Computed values

formula, space group, method, remark, energy of mixing from ZrTiGe and ZrNbGe in the P4/nmm structure [meV/atom]
Zr4TiNb3Ge4, I-42m, vdW-DF2, doubtful, -1.706